Computed values

amorphous SiO2 with 4.1 OH per 100 Å² of surface, tetrakis(tert-butoxo)hafnium adsorbed on a full inhibitor layer of trimethoxy(propyl)silane (bound by Si(nPr)(OMe)3 + H* → SiC5H13O2* + CH4O; 2.8 per nm²), cell footprint 1.45 nm², gas pressure set to 10 Pa / transition-state theory on optB88-vdW//r²SCAN+rVV10 (remark: not checked against measurements; one patch of a glass that a learned potential made; the slab has a lower form; with estimated vibrations) / common logarithm of the fraction of sites occupied by the intact molecule at equilibrium at 250 °C, disregarding reactions: -5.8
clean (0001) facet of Ru, tetrakis(ethylmethylamido)hafnium adsorbed on a full inhibitor layer of ethanol (bound by EtOH → C2H5O* + ½ H2; 5.7 per nm²), less one molecule per cell,, cell footprint 1.57 nm², gas pressure set to 10 Pa / transition-state theory on optB88-vdW//r²SCAN+rVV10 (remark: not checked against measurements; with estimated vibrations) / common logarithm of the fraction of sites occupied by the intact molecule at equilibrium at 250 °C, disregarding reactions: -8.1
W(110) + (2×1)-O(3-fold hollow) at θ = 1/2, (cyclopentadienyl)tris(dimethylamido)hafnium adsorbed, cell footprint 1.13 nm², gas pressure set to 10 Pa / transition-state theory on r²SCAN+rVV10 (remark: not checked against measurements; crowded by its periodic images) / common logarithm of the fraction of sites occupied by the intact molecule at equilibrium at 250 °C, disregarding reactions: -2.2
amorphous Si3N4 film surface with NH2 and NH site densities of 4.3 and 4.3 nm⁻², respectively, tetrakis(ethylmethylamido)hafnium adsorbed, cell footprint 2.33 nm², gas pressure set to 10 Pa / transition-state theory on rev-vdW-DF2//r²SCAN+rVV10 (remark: not checked against measurements; one patch of a glass that a learned potential made; the slab has a lower form) / common logarithm of the fraction of sites occupied by the intact molecule at equilibrium at 250 °C, disregarding reactions: -8.8
amorphous HfO2 with 6.7 OH per 100 Å² of surface, (cyclopentadienyl)tris(dimethylamido)hafnium adsorbed on a full inhibitor layer of 3-hexyne (bound by hexyne + H* → C6H11*; 2.5 per nm²), cell footprint 1.19 nm², gas pressure set to 10 Pa / transition-state theory on ωB97M-V//r²SCAN+rVV10 (remark: not checked against measurements; one patch of a glass that a learned potential made; with estimated vibrations) / common logarithm of the fraction of sites occupied by the intact molecule at equilibrium at 250 °C, disregarding reactions: -7.6
amorphous Al2O3 with 7.2 OH per 100 Å² of surface, bis(cyclopentadienyl)dimethylhafnium adsorbed, cell footprint 1.11 nm², gas pressure set to 10 Pa / transition-state theory on rev-vdW-DF2//r²SCAN+rVV10 (remark: not checked against measurements; includes a surface proton's move; one patch of a glass that a learned potential made; the slab has a lower form) / common logarithm of the fraction of sites occupied by the intact molecule at equilibrium at 250 °C, disregarding reactions: -9.2
hydroxylated ZrO2(-111) in the monoclinic phase, with 4.5 bridging OH/nm², MoO2Cl2 adsorbed on a full inhibitor layer of acetylacetone (enol) (bound by Hacac + OH* → C5H7O2* + H2O; 3.0 per nm²), cell footprint 1.33 nm², gas pressure set to 10 Pa / transition-state theory on rev-vdW-DF2//r²SCAN+rVV10 (remark: not checked against measurements; with estimated vibrations) / common logarithm of the fraction of sites occupied by the intact molecule at equilibrium at 400 °C, disregarding reactions: -11.1
clean (100) surface of TiN, SiH3(NSi2H6) adsorbed, cell footprint 1.16 nm², gas pressure set to 10 Pa / transition-state theory on r²SCAN+rVV10 (remark: not checked against measurements) / common logarithm of the fraction of sites occupied by the intact molecule at equilibrium at 250 °C, disregarding reactions: 0.0